DFT results

Q: What does r2SCAN+U give for As1 Fe1 O4 [P-1] (600 K)?
A: The phonon frequency at 50% of cumulative κ_lat (grain size 100 nm) is 69 cm⁻¹ and the phonon frequency at 90% of cumulative κ_lat (grain size 100 nm) is 214 cm⁻¹.

Q: What does r2SCAN meta-GGA give for Ba1 F6 Pd1 [R-3]?
A: The electronic contribution to the dielectric constant is 2.63, the ionic dielectric constant ε_ion is 4.93, the refr. index is 1.62, the optical birefringence is 0.018, the electronic zero-frequency reflectivity R(0) is 0.056 and the clamped-ion polarisability is 10.6 Å³ per formula unit.